TiV₃ (space group Cmcm) | r2SCAN | Curie Weiss temperature: -655 K